Computed values

formula  space group  method  offset of the smallest direct gap above the band gap calculated with PBEsol-1/2 [eV]
BaTi2O5  C2/m  PBEsol-1/2  0.50